r²SCAN gives In₇As₄Sb₃ in P1 a lattice constant a of 7.710 Å, a lattice constant b of 11.76 Å and a lattice constant c of 11.80 Å.
PBE predicts that the Hf₂N₂S (112̄0) surface in P6₃/mmc (7.2 Å thin film) has a surface energy of 1.4 J/m2.
PBE gives the NaInTe₂ (101) surface in I4/mcm (8.1 Å thin film) an ionization energy of 4.9 eV.
MACE-MPA-0 (machine-learned potential) gives CoAg₂Cu in P4mm (remark: without LO-TO splitting) a highest zone-center phonon frequency of 196 cm-1.
BLYP gives the (110) surface of Fe2CoNi in P4/mmm (4.0 Å film) a calculated band gap of 0.0 eV.
CHGNet 0.3.0 (machine-learned potential) gives the RuNi (112̄0) surface in R3̄m (9.1 Å thin film) a surface energy of 1.8 J/m2.
r²SCAN gives an In substitutional on W (site 2 of 2) in WSiC₂ in P3m1 (dopant: In, 25%) a lattice constant a of 3.157 Å, a lattice constant c of 11.06 Å, a mean distance from the doped site to its 4 nearest neighbours of 2.191 Å and a change in volume per atom of 3.703 %.
RPBE gives a neutral O vacancy defect (site 3 of 5) in Si₅P₆O₂₅ in R3̄ (36-atom host supercell, chemical potentials taken from the elemental phases) a formation energy of 4.4 eV.
PBEsol predicts that VSiC₂ in R3m has a volume of 11 Å³/atom.
In the lab, As2Te3 (C2/m) shows a = 14.4 Å (300 K, on the paper's own axes). PBE+D3(BJ) predicts that arsenic(III) telluride in C2/m has a lattice constant a of 14.07 Å, a lattice constant b of 4.032 Å and a lattice constant c of 9.734 Å.
RPBE gives the ordered In₀.₅Ga₀.₅N (100) surface in Pmn2₁ (5.0 Å thin film) (remark: doubtful: it includes the strain energy of another functional's geometry) a surface energy of 1.3 J/m2.
PBEsol gives a W substitutional on Zr in C15 ZrV₂ (1/8 substitution) (remark: doubtful) a density of states within about 0.4 eV of the Fermi level of 1.522 states/eV per atom.